## hexagonal gallium mononitride, Ba_Ga center, net charge -1 e
HSE06 (partly with r2SCAN force constants) + T-matrix results
remark: not checked against measurements; the defect's scattering is probably a little low; a weak resonance can come from the cell's size; from a small supercell, whose images affect the defect strongly
ν_res for phonon scattering: 2.3 THz

## zinc-blende indium monoarsenide (space group F-43m, no. 216), Sc_In center, uncharged
r2SCAN + T-matrix results
remark: not checked against measurements; the host's gap nearly or wholly closes in this functional
ν_res for phonon scattering: 2.4 THz

## diamond (carbon), Ce_C center, uncharged
r2SCAN + T-matrix results
remark: not checked against measurements
ν_res for phonon scattering: 3.9 THz

## zinc-blende carborundum, Mo_Si center, neutral defect with 2 unpaired electrons
PBEsol (partly with r2SCAN force constants) + T-matrix results
remark: not checked against measurements; leaves out scattering by the defect's spin or reorientation; from a small supercell, whose images affect the defect strongly
ν_res for phonon scattering: 3.9 THz

## alpha-Al2O3 (space group R-3c), As on O's site, charge -1
PBEsol (partly with r2SCAN force constants) + T-matrix results
remark: not checked against measurements; the defect's scattering is probably a little low; a weak resonance can come from the cell's size
ν_res for phonon scattering: 3.2 THz

## zinc-blende boron nitride, Cl_N center, net charge +2 e
r2SCAN + T-matrix results
remark: not checked against measurements; the defect's scattering is probably a little low; a weak resonance can come from the cell's size
ν_res for phonon scattering: 11 THz

## wurtzite InN (space group P63mc), Ga on In's site, neutral
PBEsol (partly with r2SCAN force constants) + T-matrix results
remark: not checked against measurements; the host's gap nearly or wholly closes in this functional
ν_res for phonon scattering: 4.7 THz

## magnesium monoxide (space group Fm-3m, no. 225), Ti_Mg center, net charge +2 e
r2SCAN + T-matrix results
remark: not checked against measurements; the defect's scattering is probably a little low; a weak resonance can come from the cell's size
ν_res for phonon scattering: 6.4 THz

## diamond-cubic germanium, W_Ge center, neutral defect with 2 unpaired electrons
PBEsol (partly with r2SCAN force constants) + T-matrix results
remark: not checked against measurements; leaves out scattering by the defect's spin or reorientation; from a small supercell, whose images affect the defect strongly; the host's gap nearly or wholly closes in this functional
ν_res for phonon scattering: 1.6 THz

## zinc-blende ZnTe, Cd_Zn center, uncharged
PBEsol (partly with r2SCAN force constants) + T-matrix results
remark: not checked against measurements; a lower structure may have been missed; this charge state may not be the stable one
ν_res for phonon scattering: 1.2 THz

## β-trisilicon tetranitride, Au_Si center, defect charge -3, Au relaxes away from the ideal site
PBEsol (partly with r2SCAN force constants) + T-matrix results
remark: not checked against measurements; the defect's scattering is probably a little low; a weak resonance can come from the cell's size; this method makes the pure crystal's conductivity far too high
ν_res for phonon scattering: 2.0 THz

## 2H-aluminium nitride, Zn_Al center, net charge -1 e
r2SCAN + T-matrix results
remark: not checked against measurements; the defect's scattering is probably a little low; a weak resonance can come from the cell's size
ν_res for phonon scattering: 4.8 THz

## zinc-blende GeSi (space group F-43m, no. 216), Sn_Ge center, ordered cell, neutral defect
PBEsol (partly with r2SCAN force constants) + T-matrix results
remark: not checked against measurements; the real, disordered material conducts heat much less well
ν_res for phonon scattering: 2.2 THz

## diamond cubic elemental silicon, Se_Si center, net charge: +1, unpaired electrons: 1
PBEsol (partly with r2SCAN force constants) + T-matrix results
remark: not checked against measurements; leaves out scattering by the defect's spin or reorientation; from a small supercell, whose images affect the defect strongly
ν_res for phonon scattering: 6.4 THz

## cubic boron monoarsenide, Zr_B center, defect charge +1, Zr relaxes away from the ideal site
HSE06 (partly with r2SCAN force constants) + T-matrix results
remark: not checked against measurements; from a small supercell, whose images affect the defect strongly
ν_res for phonon scattering: 3.3 THz

## zinc-blende indium monophosphide, Fe_In center, neutral defect with 5 unpaired electrons
r2SCAN + T-matrix results
remark: not checked against measurements; leaves out scattering by the defect's spin or reorientation
ν_res for phonon scattering: 2.9 THz

## zinc-blende aluminum monophosphide, Na_Al center, net charge -2 e
HSE06 (partly with r2SCAN force constants) + T-matrix results
remark: not checked against measurements; the defect's scattering is probably a little low; a weak resonance can come from the cell's size
ν_res for phonon scattering: 2.5 THz

## AlSb (space group F-43m), In on Al's site, neutral
r2SCAN + T-matrix results
remark: not checked against measurements
ν_res for phonon scattering: 1.5 THz

## zinc-blende boron monophosphide, Si_B center, net charge +1 e
PBEsol (partly with r2SCAN force constants) + T-matrix results
remark: not checked against measurements
ν_res for phonon scattering: 6.3 THz

## zinc-blende gallium monoarsenide (space group F-43m, no. 216), O_As center, q = 0, 1 unpaired e⁻, off-site O
PBEsol (partly with r2SCAN force constants) + T-matrix results
remark: not checked against measurements; leaves out scattering by the defect's spin or reorientation; rough, as it relaxed to another structure than r2SCAN's; that move may be an artifact of one k-point
ν_res for phonon scattering: 3.2 THz